Calculated properties

Formula  Symmetry  Case  Method  Remark  Result
tetragonal AlRh2Nb (110) surface  #123  6.1 Å slab  DFT (PBEsol)  -  work function 4.6 eV
monoclinic Y6Ge3Se2Te  #12  -  BEEF-vdW  -  density of states within about 0.4 eV of the Fermi energy 0.239 states/eV per atom
tetragonal ordered W0.5Mo1.5N  #115  neutral Mo-on-W antisite defect (Mo(W)), periodic cell with 24 atoms  r2SCAN meta-GGA  -  density of states within about 0.4 eV of the Fermi energy 0.581 states/eV per atom
Mo3Si4  I4/mmm  neutral Mo-on-Si antisite (10-fold site), 35-atom cell, Mo-rich  DFT-LDA  doubtful: it includes the strain energy of another functional's geometry  energy of formation 1.8 eV
cubic GaYF6  #225  Lu at the Y position (Lu(Y)), 1/8 substitution  optB88-vdW  -  calculated widest gap in the density of states around EF 6.556 eV; calculated occupied-unoccupied gap 6.556 eV
rhombohedral Ni2MgAsO6  #146  -  PBEsol+DMFT  -  largest lasting magnetic moment of any d shell in the paramagnetic regime 1.691 μ_B; largest equal-time local magnetic moment of any d shell 1.821 μ_B
monoclinic Nb3B4  #12  Al at the B position (Al(B)) (3-fold site), 1/20 substitution  r²SCAN+SOC  -  density of states within about 0.4 eV of the Fermi energy 0.290 states/eV per atom
LaRuIrB2  I-4m2  -  DFT (PBEsol)  -  bulk modulus K 135 GPa
tetragonal Zn4O3S  #121  As at the S position (As(S)), 1/4 substitution  r2SCAN meta-GGA  -  lattice constant a 4.784 angstrom; cell parameter along the c axis 9.522 angstrom; average bond length at the dopant site (4 nearest neighbors) 2.348 angstrom; relative change in mean atomic volume 1.091 %
Cu2Sn3Pb  Pn-3m  -  r2SCAN meta-GGA  -  formation energy from the elements 0.1 eV/atom
rhombohedral Cu4ScP2 (11-20) surface  #166  5.9 Å slab  DFT (PBEsol)  -  density of states within about 0.2 eV of the Fermi energy 0.436 states/eV per atom
tetragonal Sn3YLa4 (100) surface  #140  12.4 Å slab  r²SCAN+SOC  -  density of states within about 0.2 eV of the Fermi energy 0.930 states/eV per atom
hexagonal Ga4BaO7  #176  -  HISS  -  bulk modulus K 163 GPa
orthorhombic MoHfGe (001) surface  #62  8.3 Å slab  HSE06 hybrid DFT  -  density of states within about 0.2 eV of the Fermi energy 0.416 states/eV per atom
triclinic Zr2CuNaF11  #2  neutral vacant F site (Va(F)) (site 5 of 6), periodic cell with 30 atoms  PBEsol+DMFT  -  largest lasting magnetic moment of any d shell in the paramagnetic regime 0.977 μ_B; largest equal-time local magnetic moment of any d shell 0.995 μ_B
trirutile VTa2O6  -  Ru at the vanadium position (Ru(V)), 1/4 substitution  DFT (PBEsol)  not the ground state; doubtful: the moment doesn't fit the electron count, so bands are partly filled on this k-mesh  net spin magnetization integrated over the cell 8.333 μ_B; highest spin moment of any atom 1.920 μ_B
palladium  -  substitutional Si atom (Si(Pd)), 1/27 substitution  DFT (PBEsol)  -  density of states within about 0.4 eV of the Fermi energy 1.461 states/eV per atom
P-AlTi3C  -  Ge at the C position (Ge(C)), 1/8 substitution  HSE06 hybrid DFT  -  density of states within about 0.4 eV of the Fermi energy 0.494 states/eV per atom
tetragonal Al5CuMn4 (110) surface  #123  3.9 Å slab  r2SCAN meta-GGA  -  magnetic moment 1.5 μB/atom
orthorhombic NiMgSi  #62  Cu at the Ni position (Cu(Ni)), 1/8 substitution  DFT (PBEsol)  -  density of states within about 0.4 eV of the Fermi energy 0.366 states/eV per atom
cubic Ag4TeO4S  #198  -  MS1  doubtful: it includes the strain energy of another functional's geometry  formation energy from the elements -0.7 eV/atom
cubic AlRuCrHf  #216  neutral Hf-on-Ru antisite defect (Hf(Ru)), pure-element reservoirs, 32-atom supercell  r2SCAN meta-GGA  doubtful  energy of formation 3.2 eV
monoclinic BiCaS2Br (010) surface  #12  8.0 Å slab  HSE12  -  calculated minimum direct band gap 3.349 eV
rhombohedral Sc3La2  #166  -  r2SCAN meta-GGA  -  formation energy from the elements 0.1 eV/atom